Formula & Case & Method & Remark & Maxwell-averaged electron ionisation rate coefficient ⟨σv⟩ at T_e = 2 eV [m³/s] & Maxwell-averaged electron ionisation rate coefficient ⟨σv⟩ at T_e = 3 eV [m³/s] & Maxwell-averaged electron ionisation rate coefficient ⟨σv⟩ at T_e = 5 eV [m³/s] & Maxwell-averaged electron ionisation rate coefficient ⟨σv⟩ at T_e = 10 eV [m³/s] \\
\hline
gaseous Ru(EtCp)(CO)2 & name: dicarbonyl(ethylcyclopentadienyl)ruthenium & binary-encounter-Bethe (BEB) theory on Hartree-Fock orbitals with an ωB97M-V threshold & not checked against measurements; Hartree-Fock's electronic state may differ from DFT's & 9e-16 & 5.6e-15 & 3.2e-14 & 1.6e-13 \\